Calculations on the band of the Zr-O stretch of O bonded to Hf and Zr (mixed with the Hf-O stretch of O bonded to Hf and Zr; one mode per cell) at the reacting site after the step Hf-O-H* + ZrCl4 → Hf-O-ZrCl3* + HCl (earlier: HfCl4 binds at O-H and loses Cl as HCl, then H2O replaces the grafted group's Cl with OH, releasing HCl (three times)) on α-cristobalite SiO2(101) with 4.9 single silanols per nm² (1.6 nm² cell) with GGA-PBEsol (remark: such values missed their lab check in r2SCAN+rVV10; the product may have lower forms; less sure, as it couples to atoms that were held) yield a harmonic frequency of 613 cm-1.